First-principles data

Calculations on the (010) facet of Zr₂S₃ in C2/m (21.4 Å film) with r2SCAN meta-GGA yield an E_vac − EF of 4.1 eV. With PET-MAD-S 1.6 (machine-learned potential), we obtain for ordered LuAl₀.₂₅Ga₀.₇₅C in Cm a GH of 92.90 GPa, a VRH Young's modulus of 217.2 GPa, a maximum phonon frequency at Γ (simulation cell) of 669.9 cm-1, a LuAlC–LuGaC mixing energy (Cmcm endmembers as reference) of -2.053 meV per atom, a Poisson's ratio (Voigt–Reuss–Hill average) of 0.169 and a vL (polycrystal) of 5.057 km s⁻¹.